* α-cristobalite SiO2(101) at a hydroxyl coverage of 4.9 nm⁻² (one OH per silanol Si), reaction O-SiH2(NMe2)* + H2O → O-SiH2(OH)* + HNMe2 (co-reactant's ligand exchange; following O-H* + SiH2(NMe2)2 → O-SiH2(NMe2)* + HNMe2; the grafted Si is bonded to one O of the surface), 1.63 nm² cell: r²SCAN+rVV10 highest occupied level of the slab relative to the vacuum level after the reaction and removal of any gaseous product -8.09 eV, post-reaction slab LUMO (vs. vacuum, any volatile product removed) -1.44 eV, μ_after − μ_before for the surface in this step (per cell, outward component, without any gaseous product) -0.33 e Å
* β-Si3N4(0001) at 6.0 Si-H/nm² plus 6.0 NH/nm², etch step (*N)2(*NH)SiH + HF(g) → (*N)2(*NH)SiF + H2(g) (HF replacing H), 1.50 nm² cell: r²SCAN+rVV10 highest occupied energy level of the slab relative to vacuum after the reaction step and removal of any gaseous product -5.27 eV, E_LUMO of the reacted slab (E_vac = 0, any gas product removed) -0.72 eV, outward dipole difference per cell, μ_final − μ_initial, between the surfaces after and before the step, with any gaseous product desorbed -0.10 e Å